First-principles data

Crystal; System; Functional; Length of the new Co-S bond in the product [Å]
OH-terminated wz-CoO(0001), 5.7 bridge-bonded OH per nm², a model for cobalt's native oxide; reaction OH* + BuSH → SBu* + H2O (BuSH = butanethiol), surface cell area 1.40 nm²; r2SCAN+rVV10; 2.37